Simulation summary

r²SCAN+rVV10 predicts that GaB5N6 in P-62m (remark: doubtful: the cell and its end members may not have kept one structure) has a mixing energy relative to BN and GaN in the P-6m2 structure of 158.4 meV per atom.

HSE predicts that Ga5BN6 in P-62m (remark: doubtful: it includes the strain energy of another functional's geometry) has a mixing energy relative to BN and GaN in the P-6m2 structure of 127.0 meV per atom.